Computed values

We ran HSE06 on r2SCAN geometries on an O atom (bonded to 1 In, 1 Ga and 2 Zn at 1.91 to 2.22 Å) in amorphous In-Ga-Zn-O (In:Ga:Zn = 3:2:1) (defect-free, quenched sample 4) (remark: such values missed their lab check; a learned potential made the glass) and found that its electric quadrupole coupling constant C_Q of the O-17 nucleus is 4.03 MHz.